First-principles data

amorphous Si36N22C28H54 (SiCN:H, [H] = 39 at.%), reaction Si-C + HF → Si-F + H-C of one molecule with one Si-C bond, single typical site, bond length 1.91 Å, target Si coordination: 1 N and 3 C, leaving C coordination: 4 Si, angles to the bond at C: 99°, 102°, 108°; r2SCAN+rVV10 (remark: not checked against measurements; the glass is a bond-switching model); pre-reactive complex energy relative to the separated reactants (free molecule and empty glass): -0.41 eV
carbon-doped oxide (SiCOH) with two CH3 for every three Si (amorphous Si27C18O45H54 model), reaction Si-CH3 + HF → Si-F + CH4 of one molecule with one Si-CH3 bond, attack at the Si of one SiO3C1 unit, 1.83 Å bond picked for low saddle-point energy, leaving C attached to 3 H and 1 Si at 110°, 111° and 113° to this bond; rev-vdW-DF2 on r2SCAN+rVV10 geometries (remark: not checked against measurements; the glass is a bond-switching model); pre-reactive complex energy relative to the separated reactants (free molecule and empty glass): -0.38 eV
Si40C44H60 model of a-SiC:H at 42 at% H, reaction Si-Si + H2 → Si-H + H-Si of one molecule with one Si-Si bond, one site selected for a low-lying transition state, d(Si–Si) = 2.4 Å, attacked Si with 3 C and 1 Si neighbors, leaving Si with 3 C and 1 Si, ∠ at the latter = 96°, 101° and 118° from this bond; PBE0-D3(BJ) on r2SCAN+rVV10 geometries (remark: not checked against measurements; the glass is a bond-switching model); pre-reactive complex energy relative to the separated reactants (free molecule and empty glass): -0.13 eV
BPSG with an atomic ratio B:P:Si = 3:2:14 (modeled as Si28B6P4O75), reaction P-O + NH3 → P-NH2 + H-O of one molecule with one P-O bond, at one 1.58 Å bond picked for a low transition state and for a low product, with the attacked P bonded to 4 O, and the leaving O to 1 P and 1 Si at an angle of 122° to the bond; PBE0-D3(BJ) on r2SCAN+rVV10 geometries (remark: not checked against measurements; the glass is a bond-switching model; other bonds change too); pre-reactive complex energy relative to the separated reactants (free molecule and empty glass): -0.98 eV